When thermal ALD of Ir on Ir(111) using CpIr(1,3-butadiene) and N$_{2}$O (doses: 10 Pa for 2 s then 100 Pa for 10 s, with 5 s purges) is calculated with a mean-field microkinetic model on optB88-vdW//rev-vdW-DF2 (worse than guessing on published processes) (remark: this model missed its lab check; the model has no sink for the precursor's carbon, so any that stays limits growth; no sign that the precursor is stable; near this end, the outcome rests on a by-product's vapour pressure, which is very unsure), the upper temperature limit of the ALD window (scanned from 50 to 400 °C) is 400 °C.
When Mo growth on Mo(110) by thermal ALD, half-cycle A: Mo(CH$_{2}$CHCHCH$_{2}$)$_{3}$, half-cycle B: O$_{3}$ (doses: 10 Pa for 2 s then 100 Pa for 10 s, with 5 s purges) is calculated with a mean-field microkinetic model on rev-vdW-DF2 (worse than guessing on published processes) (remark: this model missed its lab check; depends on steps whose barriers are unknown; the precursor already loosens a ligand as it lands; the model has no sink for the precursor's carbon, so any that stays limits growth; no sign that the precursor is stable; saturation is unsure, as dense layers rebuild the surface; rests on which adsorbates are assumed to crowd each other; the precursor may go on decomposing, so the real window may end far lower; the film may be impure), the upper temperature limit of the ALD window (scanned from 50 to 400 °C) is 400 °C.
When Ru thermal ALD process Ru(EtCp)2/N$_{2}$H$_{4}$ on Ru(0001) (doses: 10 Pa for 2 s then 100 Pa for 10 s, with 5 s purges) is calculated with a mean-field microkinetic model on rev-vdW-DF2 (worse than guessing on published processes) (remark: this model missed its lab check; the model has no sink for the precursor's carbon, so any that stays limits growth; no sign that the precursor is stable; rests on which adsorbates are assumed to crowd each other; the precursor may go on decomposing, so the real window may end far lower; the film may be impure), the upper temperature limit of the ALD window (scanned from 50 to 400 °C) is 400 °C.
When thermal ALD of Rh on Rh(111) from Rh(CH2CHCHCH2)Cp, then O2, then CH3OH (doses: 10 Pa for 2 s then 100 Pa for 10 s then 100 Pa for 10 s, with 5 s purges) is calculated with a mean-field microkinetic model on optB88-vdW//rev-vdW-DF2 (worse than guessing on published processes) (remark: this model missed its lab check; the precursor already loosens a ligand as it lands; the model has no sink for the precursor's carbon, so any that stays limits growth; no sign that the precursor is stable), the upper temperature limit of the ALD window (scanned from 50 to 400 °C) is 400 °C.